Computed values

| Crystal | Method | Remark | Result |
|---|---|---|---|
| ZnO(10-10) with a RbNdO2(0001) overlayer | r2SCAN+rVV10 with HSE06 band edges | 4f levels left out | valence band offset (RbNdO2 relative to ZnO) 1.84 eV; conduction band offset (RbNdO2 relative to ZnO) 4.11 eV |
| Si(111) with a CaCl2(010) overlayer, coincidence cell 2 | r2SCAN+rVV10 with HSE06 band edges | - | valence band offset (CaCl2 relative to Si) -4.15 eV; conduction band offset (CaCl2 relative to Si) 1.78 eV |
| BaSnO3(100) with a BaSrTi2O6(110) [perovskite (100)] overlayer | r2SCAN+rVV10 with HSE06 band edges | - | valence band offset (BaSrTi2O6 relative to BaSnO3) 0.494 eV; conduction band offset (BaSrTi2O6 relative to BaSnO3) 1.21 eV |
| P4/nmm SnO(001) on I41/a CaWO4(001) | r2SCAN+rVV10 with HSE06 band edges | - | valence band offset (SnO relative to CaWO4) 3.94 eV; conduction band offset (SnO relative to CaWO4) -1.40 eV |
| SrZnO2(001) with a Sm2O2Te(101) overlayer, coincidence cell 2 | r2SCAN+rVV10 with HSE06 band edges | 4f levels left out | valence band offset (Sm2O2Te relative to SrZnO2) 1.82 eV; conduction band offset (Sm2O2Te relative to SrZnO2) -0.0139 eV |
| Fm-3m SrO(100) on P42/nmc HfO2(101), fit 4 | r2SCAN+rVV10 with HSE06 band edges | - | valence band offset (SrO relative to HfO2) 2.01 eV; conduction band offset (SrO relative to HfO2) 0.475 eV |
| NdOCl(001) with a SiB3(010) overlayer | r2SCAN+rVV10 with HSE06 band edges | 4f levels left out | valence band offset (SiB3 relative to NdOCl) 2.58 eV; conduction band offset (SiB3 relative to NdOCl) -1.17 eV |
| AgCoO2(0001) with a PtF4(100) overlayer | r2SCAN+rVV10 with HSE06 band edges | - | valence band offset (PtF4 relative to AgCoO2) 0.142 eV; conduction band offset (PtF4 relative to AgCoO2) 0.649 eV |
| AgIn5Se8(001) with a Mg2SiO4(101) overlayer | r2SCAN+rVV10 with HSE06 band edges | - | valence band offset (Mg2SiO4 relative to AgIn5Se8) -0.740 eV; conduction band offset (Mg2SiO4 relative to AgIn5Se8) 4.86 eV |
| Bi2MgO6(110) with a HfS3(001) overlayer | r2SCAN+rVV10 with HSE06 band edges | - | valence band offset (HfS3 relative to Bi2MgO6) 0.275 eV; conduction band offset (HfS3 relative to Bi2MgO6) 1.14 eV |
| PbZrO3(100) with a LaInO3(001) overlayer | r2SCAN+rVV10 with HSE06 band edges | - | valence band offset (LaInO3 relative to PbZrO3) -1.45 eV; conduction band offset (LaInO3 relative to PbZrO3) -0.636 eV |
| Fm-3m K2Se(111) on R-3m Sr3P2O8(0001) | r2SCAN+rVV10 with HSE06 band edges | - | valence band offset (K2Se relative to Sr3P2O8) 2.03 eV; conduction band offset (K2Se relative to Sr3P2O8) -2.54 eV |
| Lu2O3(100) with a XeIF7(110) overlayer, coincidence cell 2 | r2SCAN+rVV10 with HSE06 band edges | - | valence band offset (XeIF7 relative to Lu2O3) -0.429 eV; conduction band offset (XeIF7 relative to Lu2O3) -1.45 eV |
| SnO2(101) with a Li3PO4(110) overlayer | r2SCAN+rVV10 with HSE06 band edges | - | valence band offset (Li3PO4 relative to SnO2) -0.0965 eV; conduction band offset (Li3PO4 relative to SnO2) 5.01 eV |
| R-3m NaErS2(10-14) on Fd-3m Ge(110), fit 2 | r2SCAN+rVV10 with HSE06 band edges | 4f levels left out | valence band offset (NaErS2 relative to Ge) -2.10 eV; conduction band offset (NaErS2 relative to Ge) 0.372 eV |
| BiOBr(001) with a ZnTe(100) overlayer | r2SCAN+rVV10 with HSE06 band edges | - | valence band offset (ZnTe relative to BiOBr) 2.82 eV; conduction band offset (ZnTe relative to BiOBr) 2.06 eV |